Task: estimate the at 532 nm, r²SCAN carried to HSE06's gap by Miller's rule result for LiTeF5 in I4 (wavelength: 532).
Answer: phase-matched effective d at 532 nm in the best direction 0.04 pm/V, phase-matched d²/n³ at 532 nm 0.00 pm²/V², powder's d at 532 nm 0.31 pm/V and largest d for like polarisations at 532 nm 0.75 pm/V